DFT results

* Al diffusion along the Σ11 (332)[1-10] symmetric tilt grain boundary in fcc Cu: DFT (PBEsol) (remark: the same calculation in r2SCAN missed its lab check) segregation energy relative to the most stable site in bulk Cu (negative = favourable) -0.16 eV